Q: What does PBE0-D3(BJ) give for the gas-phase reaction CoCp2 → CoCp + Cp (remark: a ground state's spin is unsure)?
A: The shortest Co–C bond distance to the departing ligand in the reactant is 2.072 Å, the largest Co-C separation between the centre and the leaving ligand in the reactant is 2.133 Å, the summed Wiberg-Mayer bond order to the departing ligand is 1.24, the QTAIM charge of the leaving ligand in the reactant is -0.38 e and the electronic dissociation energy to unrelaxed fragments is 381 kJ/mol.